Task: estimate the PBEsol result for AuCu3-type YIn3(111) surface (film thickness 10.5 Å).
Answer: mean distance to the nearest neighbour 3.162 Å, distance between the film's outermost nuclei 8.226 Å and shortest distance between two atoms 3.139 Å

Task: estimate the PBEsol result for MnSb(11-20) surface [P63/mmc] (film thickness 8.0 Å).
Answer: mean distance to the nearest neighbour 2.654 Å, distance between the film's outermost nuclei 6.199 Å and shortest distance between two atoms 2.647 Å

Task: estimate the r²SCAN result for orthorhombic RuB2(100) surface (film thickness 8.5 Å).
Answer: mean distance to the nearest neighbour 1.884 Å, distance between the film's outermost nuclei 6.996 Å and shortest distance between two atoms 1.707 Å

Task: estimate the r2SCAN+D3(BJ) result for a free-standing 2D crystal of Ga4TeSe3 [P2/m] (number of layers: 2).
Answer: mean distance to the nearest neighbour 2.467 Å, height between the outermost atoms 13.13 Å and mean spacing of the layers 8.377 Å